Simulation summary

Formula	Space group	Case	Method	Remark	Result
ordered Hf$_{0.5}$Zr$_{0.5}$O$_{2}$	Pc	Co dopant on a Hf site, atomically ordered alloy, global-minimum geometry for each charge state q	DD-r²SCAN	not checked against measurements	relaxation volume in charge state -1 with the Fermi level at the valence band maximum -1.0 Å^3; charge-state -1 relaxation volume, Fermi level pinned to the conduction band edge -3.1 Å^3
4H-SiC	-	Cl in an interstitial position, in the most stable geometry along its diffusion pathway	HSE	not checked against measurements	relaxation volume in charge state +1 with the Fermi level at the valence band maximum 16.4 Å^3; charge-state +1 relaxation volume, Fermi level pinned to the conduction band edge 16.8 Å^3
GaN	-	O in an interstitial position, ground-state structure at each charge state q	r²SCAN	not checked against measurements	V$_{rel}$ (q = 0) 10.6 Å^3; rate of change of formation energy with (001) in-plane biaxial tensile strain at charge 0 -108 meV/%; dE_f/dε for uniaxial stress ∥ [100] (ε > 0 in tension, q = 0, min. over orientations) -55 meV/%; rate of change of the formation energy with uniaxial-stress tensile strain along [100], q = 0, highest value over orientations 0 meV/%
Al$_{3}$Sc	Pm$\bar{3}$m	Pd dopant on a Sc site	r²SCAN	-	relaxation volume in a 216-site supercell -1.7 Å^3; separation between the defect atom and its nearest Al neighbour 2.52 Å; Pd defect-atom offset from the site center, Δr 0.65 Å; Q$_{Bader}$(Pd), defect atom -2.19 e
monoclinic ZrO$_{2}$	P2$_{1}$/c	Si dopant on a Zr site, ground-state structure at each charge state q	HSE	not checked against measurements	relaxation volume in charge state +1 with the Fermi level at the valence band maximum 5.8 Å^3; charge-state +1 relaxation volume, Fermi level pinned to the conduction band edge 5.2 Å^3
anatase TiO$_{2}$	I4$_{1}$/amd	Fe dopant on a Ti site, ground-state structure at each charge state q	DD-r²SCAN	not checked against measurements	V$_{rel}$ (q = 0) -1.4 Å^3
α-quartz SiO$_{2}$	-	Pd in an interstitial position, in the most stable geometry along its diffusion pathway	HSE	a rival form or path lies close; not checked against measurements	relaxation volume in charge state +1 with the Fermi level at the valence band maximum 14.4 Å^3; charge-state +1 relaxation volume, Fermi level pinned to the conduction band edge 31.3 Å^3
C-type Y$_{2}$O$_{3}$	-	oxygen divacancy ($\mathrm{V_{O}}$–$\mathrm{V_{O}}$), ground-state structure at each charge state q	DD-r²SCAN	not checked against measurements	relaxation volume in charge state -1 with the Fermi level at the valence band maximum 4.4 Å^3; charge-state -1 relaxation volume, Fermi level pinned to the conduction band edge -0.3 Å^3
alpha-Ti	P6$_{3}$/mmc	F in an interstitial position, in the most stable geometry along its diffusion pathway	RPBE	the same calculation in PBEsol missed its lab check	Ω$_{rel}$ 7.5 Å^3
CuAl$_{2}$	I4/mcm	Pt dopant on an Al site	r²SCAN	-	relaxation volume in a 192-site supercell -2.9 Å^3; separation between the defect atom and its nearest Al neighbour 2.50 Å; Pt defect-atom offset from the site center, Δr 0.18 Å; Q$_{Bader}$(Pt), defect atom -1.92 e
InGaZnO$_{4}$	P2/m	Br in an interstitial position, cation-ordered cell, lowest-energy image of the migration path	HSE	a rival form or path lies close; not checked against measurements	relaxation volume in charge state +1 with the Fermi level at the valence band maximum 27.9 Å^3; charge-state +1 relaxation volume, Fermi level pinned to the conduction band edge 31.6 Å^3
monoclinic HfO2	P21/c	interstitial H, in the lowest form on its migration path	r²SCAN	a rival form or path lies close; not checked against measurements	relaxation volume in charge state +1 with the Fermi level at the valence band maximum -0.1 Å^3; charge-state +1 relaxation volume, Fermi level pinned to the conduction band edge 0.8 Å^3
fluorite-type CoSi$_{2}$	-	B dopant on a Si site	GGA-PBEsol	not checked against measurements	Ω$_{rel}$ -5.6 Å^3; formation energy sensitivity to equibiaxial tensile strain in the (001) plane, ∂E$_{form}$/∂ε 53 meV/%; strain derivative of the defect formation energy under uniaxial tension along [100] 16 meV/%
Cu$_{2}$O	Pn$\bar{3}$m	H in an interstitial position, ground-state structure at each charge state q	HSEsol	not checked against measurements	V$_{rel}$ (q = 0) 2.1 Å^3
beta-Si$_{3}$N$_{4}$	-	Ge-vacancy pair ($\mathrm{Ge_{Si}}$–$\mathrm{V_{Si}}$), ground-state structure at each charge state q	DD-r²SCAN	not checked against measurements	relaxation volume in charge state -2 with the Fermi level at the valence band maximum 2.3 Å^3; charge-state -2 relaxation volume, Fermi level pinned to the conduction band edge -2.2 Å^3; dE_f/dε_∥ ((001) biaxial strain, tension positive, charge state -2, E$_{F}$ = E$_{VBM}$) 33 meV/%; strain derivative of the defect formation energy for uniaxial stress along [100] (tensile strain positive), charge state -2, E$_{F}$ at the VBM, minimum over defect orientations -38 meV/%; maximum strain derivative of the defect formation energy over orientations, uniaxial tension along [100], charge state -2, Fermi level at the VBM 101 meV/%
Mo	-	H in an interstitial position, in the most stable geometry along its diffusion pathway	GGA-PBEsol	this method missed its lab check	Ω$_{rel}$ 2.9 Å^3
BN	F-43m	O on N's site next to a vacancy of N, in its lowest form at each charge	DD-r²SCAN	not checked against measurements	V$_{rel}$ (q = 0) -0.9 Å^3; minimum dE_f/dε over defect orientations for biaxial tensile strain in the (001) plane, charge state 0 1 meV/%; max. slope of formation energy vs. (001) biaxial tensile strain across orientational variants of the defect, charge 0 102 meV/%; dE_f/dε for uniaxial stress ∥ [110] (ε > 0 in tension, q = 0, min. over orientations) -164 meV/%; rate of change of the formation energy with uniaxial-stress tensile strain along [110], q = 0, highest value over orientations 164 meV/%
TiN	Fm$\bar{3}$m	V_Ti–He complex, He adjacent to 6 N	r²SCAN	rough, from a coarse k-mesh	Ω$_{rel}$ -1.0 Å^3
Cu	Fm$\bar{3}$m	P–vacancy complex, P adjacent to 12 Cu	r²SCAN	rough, from a coarse k-mesh	Ω$_{rel}$ 1.5 Å^3
IrAl	Pm-3m	interstitial P, most stable site, P next to 2 Al and 4 Ir	r²SCAN	the real crystal is probably full of vacancies, unlike this ideal one; rough, from a coarse k-mesh	Ω$_{rel}$ 25.4 Å^3
MgO	-	Ge in an interstitial position, in the most stable geometry along its diffusion pathway	GGA-PBEsol	not checked against measurements	V$_{rel}$ (q = 0) 37.1 Å^3
BAs	F$\bar{4}$3m	phosphorus on an arsenic site at a coherent twin boundary (CTB) on (111), rotation-type twin, total supercell charge 0	r²SCAN (VASP)	-	relaxation volume Ω$_{rel}$ in the bulk-like region distant from the fault -4.5 Å^3
CuAu-I ordered InGaAs2	P-4m2	P on As's site next to a vacancy of As, an ordered alloy, in the lowest form on its migration path	HSE	a rival form or path lies close; not checked against measurements	relaxation volume in charge state +1 with the Fermi level at the valence band maximum -13.5 Å^3; charge-state +1 relaxation volume, Fermi level pinned to the conduction band edge 3.2 Å^3
cubic diamond (C)	-	substitutional Nb, ground-state structure at each charge state q	DD-r²SCAN	-	relaxation volume in charge state +1 with the Fermi level at the valence band maximum 14.6 Å^3; charge-state +1 relaxation volume, Fermi level pinned to the conduction band edge 15.5 Å^3; dE_f/dε_∥ ((001) biaxial strain, tension positive, charge state +1, E$_{F}$ = E$_{VBM}$) -762 meV/%; strain derivative of the defect formation energy for uniaxial stress along [110] (tensile strain positive), charge state +1, E$_{F}$ at the VBM, minimum over defect orientations -495 meV/%; maximum strain derivative of the defect formation energy over orientations, uniaxial tension along [110], charge state +1, Fermi level at the VBM -260 meV/%
zinc-blende Si$_{0.5}$Ge$_{0.5}$	-	Mn in an interstitial position, atomically ordered alloy, global-minimum geometry for each charge state q	r²SCAN	not checked against measurements	relaxation volume in charge state +2 with the Fermi level at the valence band maximum 12.4 Å^3; charge-state +2 relaxation volume, Fermi level pinned to the conduction band edge 6.8 Å^3; dE_f/dε_∥ ((001) biaxial strain, tension positive, charge state +2, E$_{F}$ = E$_{VBM}$) -85 meV/%; linear coefficient of E$_{f}$(ε) for uniaxial stress in the [110] direction, ε > 0 in tension, charge state +2, ε$_{F}$ at the VBM -41 meV/%
RhSi	Pnma	V_Rh–B complex, B with 3 Si and 2 Rh neighbors	r²SCAN	rough, from a coarse k-mesh	Ω$_{rel}$ 1.2 Å^3
AlN	-	Zn-vacancy pair ($\mathrm{Zn_{Al}}$–$\mathrm{V_{Al}}$), in the most stable geometry along its diffusion pathway	r²SCAN	the pair may not be bound; a rival form or path lies close; an unsure charge correction; not checked against measurements	relaxation volume in charge state -4 with the Fermi level at the valence band maximum 12.2 Å^3; charge-state -4 relaxation volume, Fermi level pinned to the conduction band edge -14.7 Å^3
Co	Fm$\bar{3}$m	F in an interstitial position, FM order, global-minimum site, CN(F–Co) = 4	RPBE	rough, from a coarse k-mesh	Ω$_{rel}$ 14.6 Å^3
Si	-	Nb in an interstitial position, ground-state structure at each charge state q	r²SCAN	-	V$_{rel}$ (q = 0) 7.4 Å^3; rate of change of formation energy with (001) in-plane biaxial tensile strain at charge 0 -57 meV/%; dE_f/dε for uniaxial stress ∥ [110] (ε > 0 in tension, q = 0, min. over orientations) -31 meV/%; rate of change of the formation energy with uniaxial-stress tensile strain along [110], q = 0, highest value over orientations -22 meV/%
CaF2-type NiSi$_{2}$	-	Mo dopant on a Ni site	GGA-PBEsol	not checked against measurements	Ω$_{rel}$ 6.8 Å^3; formation energy sensitivity to equibiaxial tensile strain in the (001) plane, ∂E$_{form}$/∂ε -39 meV/%; strain derivative of the defect formation energy under uniaxial tension along [100] -11 meV/%
Ta	Im-3m	interstitial N, in the lowest form on its migration path	RPBE	the same calculation in PBEsol missed its lab check	Ω$_{rel}$ 6.5 Å^3
TiSi$_{2}$	Fddd	Al dopant on a Ti site, lattice parameters ordered a < b < c	r²SCAN	-	relaxation volume in a 192-site supercell 1.3 Å^3; separation between the defect atom and its nearest Si neighbour 2.60 Å; Q$_{Bader}$(Al), defect atom 1.82 e